Computed values

Q: What does r²SCAN give for Sn at the Na position in rock salt sodium hydride (site fraction 1/16) (remark: doubtful)?
A: The change in average atomic volume is 4.451 %.

Q: What does GGA-PBE give for Ba at the K position in potassium bromide (No. 166) (biaxial ε_∥ = -2.4% on (111), 25% Ba) (remark: doubtful)?
A: The change in average atomic volume is 4.190 %.